Simulation summary

Q: What does ωB97M-V//r2SCAN+rVV10 give for the reaction O-H* + Zr(NEtMe)4 → O-Zr(NEtMe)3* + HNEtMe (first ligand exchange) on α-phase Al$_2$O$_3$(0001) surface after hydroxylation, with an areal density of bridging OH of 15.3 nm⁻² (1.37 nm² slab cell) (remark: not checked against measurements; includes a rearrangement after desorption; other bonds change too)?
A: The E$_{des}$ (product) is -1.04 eV.